* amorphous In-Ga-Zn-O (In:Ga:Zn = 4:1:1), In atom (bonded to 6 O at 2.12 to 2.44 Å), no defects, quench #4: HSE06 on r2SCAN geometries (remark: such values missed their lab check, which had only other elements; a learned potential made the glass) ¹¹⁵In quadrupolar coupling constant C_Q 284 MHz
* amorphous In2O3, In atom (bonded to 5 O; 3.61 Å from the defect) at an O vacancy (charge 0; the missing O was bonded to 3 In; nearest metals In at 1.5 Å, In at 2.0 Å, In at 2.3 Å, In at 3.4 Å and In at 3.6 Å): LAK on r2SCAN geometries (remark: such values missed their lab check, which had only other elements; a learned potential made the glass; it may ionize in a larger cell) ¹¹⁵In quadrupolar coupling constant C_Q -223 MHz
* amorphous ternary oxide containing indium and gallium in a mole ratio of 1 to 1, In atom (bonded to 5 O; 3.51 Å from the defect) at an O vacancy holding one H (charge -1; as H on metal; the missing O was bonded to 4 In; nearest metals In at 2.1 Å, In at 2.3 Å, In at 2.3 Å, In at 2.6 Å and Ga at 3.1 Å): HSE06 on r2SCAN geometries (remark: such values missed their lab check, which had only other elements; a learned potential made the glass; it may ionize in a larger cell; metals trap two of the electrons, and in HSE06 such forms are almost never as stable as charge +1) ¹¹⁵In quadrupolar coupling constant C_Q -199 MHz
* amorphous InGaZnO$_4$ quenched at 270 K/ps, In atom (with a share of the trapped electrons; neighbours O at 2.05, 2.13, 2.26 and 2.32 Å; nearest metal In at 2.76 Å; 2.5 Å from the defect) at interstitial H (charge -1; as a hydroxyl; nearest metals In at 2.5 Å, In at 2.5 Å, In at 2.8 Å, Zn at 2.8 Å and In at 3.0 Å): HSE06 on r2SCAN geometries (remark: such values missed their lab check, which had only other elements; a learned potential made the glass; metals trap two of the electrons, and in HSE06 such forms are almost never as stable as charge +1) ¹¹⁵In quadrupolar coupling constant C_Q 286 MHz, quadrupole asymmetry parameter η 0.83
* amorphous ternary oxide containing indium and zinc in a mole ratio of 2 to 1, In atom (bonded to 4 O; to 5 O without the defect; 2.15 Å from the defect) at an O vacancy (charge 0; the missing O was bonded to 3 In and 1 Zn; nearest metals In at 1.7 Å, Zn at 1.8 Å, In at 2.2 Å, In at 3.0 Å and In at 3.3 Å): HSE06 on r2SCAN geometries (remark: such values missed their lab check, which had only other elements; a learned potential made the glass; it may ionize in a larger cell) ¹¹⁵In quadrupolar coupling constant C_Q 228 MHz
* amorphous In-Ga-Zn-O (In:Ga:Zn = 5:1:3), In atom (bonded to 6 O at 2.12 to 2.48 Å), no defects, quench #2: DFT (r2SCAN) (remark: such values missed their lab check, which had only other elements; a learned potential made the glass) ¹¹⁵In quadrupolar coupling constant C_Q -158 MHz, quadrupole asymmetry parameter η 0.26
* amorphous In-Ga-Zn-O (In:Ga:Zn = 3:1:2), In atom (bonded to 6 O at 2.06 to 2.39 Å), no defects, quench #7: LAK on r2SCAN geometries (remark: such values missed their lab check, which had only other elements; a learned potential made the glass) ¹¹⁵In quadrupolar coupling constant C_Q -259 MHz
* amorphous In-Ga-Zn-O (In:Ga:Zn = 2:1:1), In atom (bonded to 6 O; to 5 O without the defect; 2.98 Å from the defect) at an O vacancy (charge +2; the missing O was bonded to 2 In and 2 Ga; nearest metals In at 2.2 Å, In at 2.5 Å, Ga at 2.5 Å, Ga at 2.6 Å and In at 3.0 Å): HSE06 on r2SCAN geometries (remark: such values missed their lab check, which had only other elements; a learned potential made the glass; includes a lasting rearrangement of the glass) ¹¹⁵In quadrupolar coupling constant C_Q 116 MHz
* amorphous In-Ga-Zn-O (In:Ga:Zn = 4:2:3), In atom (neighbours O at 2.15, 2.16, 2.16, 2.28 and 2.35 Å; H at 1.93 Å; nearest metal Ga at 3.14 Å; 1.93 Å from the defect) at an O vacancy holding two H (charge +2; as one H on metal and a hydroxyl; the missing O was bonded to 4 In; nearest metals In at 2.1 Å, In at 2.3 Å, In at 2.6 Å, In at 2.6 Å and In at 3.3 Å): DFT (r2SCAN) (remark: such values missed their lab check, which had only other elements; a learned potential made the glass) ¹¹⁵In quadrupolar coupling constant C_Q 195 MHz, quadrupole asymmetry parameter η 0.87
* amorphous ternary oxide containing indium and zinc in a mole ratio of 1 to 2, In atom (bonded to 5 O at 2.03 to 2.35 Å), no defects, quench #2: LAK on r2SCAN geometries (remark: such values missed their lab check, which had only other elements; a learned potential made the glass) ¹¹⁵In quadrupolar coupling constant C_Q 257 MHz
* amorphous ternary oxide containing indium and gallium in a mole ratio of 2 to 1, In atom (bonded to 5 O and 1 H; to 6 O without the defect; 1.96 Å from the defect) at an O vacancy holding two H (charge +2; as one H on metal and a hydroxyl; the missing O was bonded to 3 In and 1 Ga; nearest metals In at 2.1 Å, Ga at 2.1 Å, In at 2.4 Å, In at 2.6 Å and In at 3.3 Å): LAK on r2SCAN geometries (remark: such values missed their lab check, which had only other elements; a learned potential made the glass; the sign means little, as η is near 1) ¹¹⁵In quadrupolar coupling constant C_Q 135 MHz
* amorphous In-Ga-Zn oxide (In:Ga:Zn = 3:1:1), In atom (bonded to 6 O at 2.11 to 2.34 Å), defect-free, quenched sample 4: r2SCAN with semicore states (remark: such values missed their lab check, which had only other elements; a learned potential made the glass; the sign means little, as η is near 1) ¹¹⁵In quadrupolar coupling constant C_Q -191 MHz